DFT results

- bare Cu(111), HfCl4 adsorbed on a full inhibitor layer of 2,2,6,6-tetramethyl-3,5-heptanedione (enol) (bound by Hthd → C11H19O2* + ½ H2; 1.3 per nm²), 1.48 nm² cell, gas at 10 Pa: transition-state theory on r²SCAN+rVV10 (remark: not checked against measurements; the inhibitors move aside, over an unknown barrier; with estimated vibrations) log₁₀ of the equilibrium fractional surface coverage of the undissociated molecule at 250 °C, reactions excluded -8.2